| formula | space group | functional | remark | formation energy [eV/atom] |
|---|---|---|---|---|
| Sn$_{3}$Se$_{4}$ | C2/m | vdW-DF2 | doubtful: it includes the strain energy of another functional's geometry | -0.28 |